Simulation summary

According to GGA-PBEsol, B20 nickel monosilicide (P213) has a lowest optical phonon at the zone centre (negative if imaginary) of 118.0 cm⁻¹.